* Pt2PdCr (P4/mmm): DFT (LDA) net magnetic moment 0.63 μB per atom